According to HSE06, interstitial Mo (Mo<sub>i</sub>) in wurtzite GaN (charge +2, spin 1, about Cs symmetry, nucleus: Ga with 4 N at 1.94 to 1.96 Å, 3.68 Å from the atom with the most spin, mean of 2 alike) (remark: the isotropic part lacks core polarization) has a ⁶⁹Ga isotropic hyperfine coupling of 28.9 MHz and an axial hyperfine coupling constant b of ⁶⁹Ga (with A∥ = a + 2b) of 1.73 MHz.